According to HSE06 with spin–orbit coupling, positive charge carriers (holes) in 2H-WTe2 has a thermopower at 600 K for a doping level of 1e+18 cm⁻³ of 556 uV/K, a thermopower at 600 K for a doping level of 1e+19 cm⁻³ of 359 uV/K, a thermopower at 600 K for a doping level of 1e+20 cm⁻³ of 172 uV/K and a thermopower at 600 K for a doping level of 1e+21 cm⁻³ of 55 uV/K. At the r²SCAN level, BeGeN2 (I-42d) shows a highest thickness-shear piezoelectric coupling K² of 0.1 %, a largest effective transverse piezoelectric coefficient of a clamped film of 0.11 C m⁻² and a (e31,f²/ε)_max of 0.1 GPa. At the r²SCAN level, NbCa2N3 (Cmc2_1) shows a root-mean-square displacement of Ca along one axis at 0 K of 0.047 angstrom, a root-mean-square displacement of Nb along one axis at 0 K of 0.033 angstrom and a root-mean-square displacement of N along one axis at 0 K of 0.057 angstrom. According to r²SCAN, WCoP2 (P63/mmc) has a plasma frequency of 4.5 eV, a root mean square electron velocity on the Fermi surface of 0.46 ×10⁶ m/s, an Allen–Dynes logarithmically averaged phonon energy of 23 meV, an α²F(ω)/ω-weighted RMS phonon energy of 29 meV, a λ⟨(ħω)²⟩ of 380 meV² and a phonon energy at which the cumulative electron-phonon coupling λ(ω) reaches half its total of 20 meV. At the r²SCAN level, Ti2Zn2SrO7 (Imm2) shows a root-mean-square displacement of Sr along one axis at 298 K of 0.087 angstrom, a root-mean-square displacement of Zn along one axis at 298 K of 0.091 angstrom, a root-mean-square displacement of Ti along one axis at 298 K of 0.073 angstrom and a root-mean-square displacement of O along one axis at 298 K of 0.093 angstrom. At the r2SCAN+U and HSE06 level, ZnFeO5P (Cc) shows an elastic constant C44 of 58.5 GPa, an elastic constant C55 of 61.2 GPa, an elastic constant C66 of 43.8 GPa, an elastic constant C15 of 22.8 GPa, an elastic constant C25 of -19.3 GPa and an elastic constant C35 of -12.4 GPa. According to r²SCAN, Ta2SrBa3O9 (P-3m1) has a % change in a per 1% change in cell volume of 0.20 and a linear strain along c (%) per 1% increase in volume of 0.60. According to r2SCAN with spin–orbit coupling, positive charge carriers (holes) in TiGeO4 (Cmmm) has a thermopower at room temperature for a doping level of 1e+18 cm⁻³ of 563 uV/K, a thermopower at room temperature for a doping level of 1e+19 cm⁻³ of 366 uV/K, a thermopower at room temperature for a doping level of 1e+20 cm⁻³ of 179 uV/K and a thermopower at room temperature for a doping level of 1e+21 cm⁻³ of 53 uV/K.